Simulation summary

hydroxylated monoclinic HfO2(001), with 7.6 bridging OH per nm², Hf atom (in C4H12HfN2; bonded to 2 N, and to 3 O of the surface) of the adsorbed product of the step O-H* + O-Hf(NMe2)3* → (O)2Hf(NMe2)2* + HNMe2 (earlier: Hf(NMe2)4 binds at O-H and loses NMe2 as HNMe2), coverage 0.95 per nm²; r²SCAN ΔSCF on r²SCAN+rVV10 geometries (remark: its lab check passed, but had no case like this; its calibration, in a metal, may not carry over; the product may have lower forms; less sure for a transition metal in a compound); core-level Hf 4f7/2 binding energy (from the vacuum level of the adsorbate-free surface, calibrated to one measured line) 20.88 eV